r2SCAN gives an O atom (bonded to 2 In, 1 Ga and 1 Zn; 3.62 Å from the defect) at interstitial H (charge +1; as a hydroxyl; nearest metals Ga at 2.3 Å, Zn at 2.4 Å, Ga at 2.8 Å, In at 3.1 Å and Zn at 3.2 Å) in amorphous In-Ga-Zn oxide (In:Ga:Zn = 4:2:3) (remark: such values missed their lab check; a learned potential made the glass) a NQCC C_Q for ¹⁷O of -1.85 MHz and an EFG asymmetry parameter η of 0.69.
HSE06 on r2SCAN geometries gives an O atom (bonded to 1 In and 3 Zn; to 1 In and 2 Zn without the defect; 2.36 Å from the defect) at an O vacancy (charge +2; the missing O was bonded to 3 In and 1 Zn; nearest metals In at 1.8 Å, Zn at 2.2 Å, In at 2.4 Å, In at 2.6 Å and Zn at 3.3 Å) in non-crystalline InGaZnO4 formed by cooling at 270 kelvin per picosecond (remark: such values missed their lab check; a learned potential made the glass; includes a lasting rearrangement of the glass) a NQCC C_Q for ¹⁷O of 2.25 MHz.
HSE06 on r2SCAN geometries predicts that an O atom (bonded to 1 In, 1 Ga and 1 Zn; 3.82 Å from the defect) at interstitial H (charge -1; as a hydroxyl; nearest metals In at 2.6 Å, Zn at 2.6 Å, In at 2.6 Å, In at 2.6 Å and Zn at 2.7 Å) in amorphous In-Ga-Zn-O (In:Ga:Zn = 2:1:1) (remark: such values missed their lab check; a learned potential made the glass; it may ionize in a larger cell; metals trap two of the electrons, and in HSE06 such forms are almost never as stable as charge +1) has a NQCC C_Q for ¹⁷O of 5.73 MHz.
LAK on r2SCAN geometries gives an O atom (bonded to 3 In and 1 Zn at 2.12 to 2.32 Å) in amorphous In-Ga-Zn-O (In:Ga:Zn = 10:1:1) (quenched structure 1, no defects) (remark: such values missed their lab check; a learned potential made the glass; the sign means little, as η is near 1) a NQCC C_Q for ¹⁷O of 2.12 MHz.
r2SCAN with semicore states predicts that an O atom (bonded to 3 Ga at 1.91 to 2.00 Å) in amorphous oxide of Ga and Zn in the atomic ratio 5:1 (quenched structure 1, no defects) (remark: such values missed their lab check; a learned potential made the glass) has a NQCC C_Q for ¹⁷O of 3.21 MHz.
HSE06 on r2SCAN geometries gives an O atom (bonded to 3 In; to 3 In and 1 Zn without the defect; 3.63 Å from the defect) at an O vacancy holding one H (charge +1; as H on metal; the missing O was bonded to 4 In; nearest metals In at 2.0 Å, In at 2.2 Å, In at 2.8 Å, In at 3.0 Å and In at 3.6 Å) in amorphous oxide of In and Zn in the atomic ratio 5:1 (remark: such values missed their lab check; a learned potential made the glass) a NQCC C_Q for ¹⁷O of 4.09 MHz.
r2SCAN with semicore states predicts that an O atom (bonded to 1 Ga and 2 Zn at 1.80 to 1.89 Å) in amorphous In-Ga-Zn-O (In:Ga:Zn = 1:1:2) (quenched structure 3, no defects) (remark: such values missed their lab check; a learned potential made the glass) has a NQCC C_Q for ¹⁷O of 4.84 MHz.
r2SCAN with semicore states predicts that an O atom (bonded to 1 In and 2 Ga at 1.83 to 2.18 Å) in amorphous In-Ga-Zn-O (In:Ga:Zn = 1:2:1) (quenched structure 3, no defects) (remark: such values missed their lab check; a learned potential made the glass) has a NQCC C_Q for ¹⁷O of 5.27 MHz.